* rhombohedral K<sub>2</sub>Ca(TeO<sub>3</sub>)<sub>2</sub> (space group R-3m, no. 166): r2SCAN meta-GGA electron density of states mass 7.1 m_e, effective density of conduction states at 300 K 4.7e+20 per cm³, distance to the next conduction band 0.49 eV, hole mass 5.5 m_e, hole density of states mass 12 m_e, effective density of valence states at 300 K 1e+21 per cm³
* monoclinic Tl<sub>3</sub>YSc<sub>2</sub>Se<sub>6</sub> (space group C2/m, no. 12): r2SCAN + SOC valence spin splitting 0.00 meV, valence spin splitting coefficient α 0.00 eV Å, conduction spin splitting 0.00 meV, conduction spin splitting coefficient α 0.00 eV Å